When the rhombohedral RbTbTe2 (0001) surface (R-3m) is calculated with r²SCAN+rVV10 (remark: 4f levels left out), the VBM depth below vacuum is 1.70 eV.
We ran r2SCAN meta-GGA on the monoclinic Rb2MoO4 (001) surface and found that its VBM depth below vacuum is 6.62 eV.
When the tetragonal In2GeS (110) surface (I-42d) is calculated with r²SCAN+rVV10, the VBM depth below vacuum is 5.02 eV.
We ran r2SCAN meta-GGA on the rhombohedral LaGaTe2 (0001) surface (R-3m) and found that its VBM depth below vacuum is 4.62 eV.
When the CaAl2O4-II (100) surface is calculated with r2SCAN meta-GGA, the VBM depth below vacuum is 5.02 eV.
When the (110) surface of Ba2PtTe (Fm-3m) is calculated with r2SCAN meta-GGA, the VBM depth below vacuum is 3.71 eV.
When the cubic Er3Cu3Sb4 (110) surface (I-43d) is calculated with r2SCAN meta-GGA (remark: 4f levels left out), the VBM depth below vacuum is 3.52 eV.
When the tetragonal PrPaO4 (112) surface (I41/amd) is calculated with r2SCAN meta-GGA (remark: 4f levels left out), the VBM depth below vacuum is 6.35 eV.
When the monoclinic AgHgBr3 (001) surface (C2/m) is calculated with r²SCAN+D4, the VBM depth below vacuum is 6.72 eV.
When the monoclinic ScSbS3 (001) surface (P21/m) is calculated with r2SCAN meta-GGA, the VBM depth below vacuum is 5.83 eV.
We ran r²SCAN+rVV10 on the monoclinic PbTi3O7 (100) surface (P21/m) and found that its VBM depth below vacuum is 5.75 eV.
When the orthorhombic AgC3ON3 (001) surface (Pbca) is calculated with r2SCAN meta-GGA, the VBM depth below vacuum is 5.93 eV.
When the chalcopyrite LiInSe2 (110) surface is calculated with r2SCAN meta-GGA, the VBM depth below vacuum is 6.22 eV.
When the monoclinic SrGa2As2 (210) surface (P2/m) is calculated with r2SCAN meta-GGA, the VBM depth below vacuum is 3.70 eV.
When the tetragonal CuBe2GaTe4 (102) surface (I-42m) is calculated with r²SCAN+rVV10, the VBM depth below vacuum is 5.12 eV.
In experiments on ZnSe (F-43m), the ionisation energy is 6.82 eV (vacuum-cleaved surface). We ran r²SCAN+rVV10 on the hexagonal ZnSe (11-20) surface (P63mc) and found that its VBM depth below vacuum is 5.97 eV.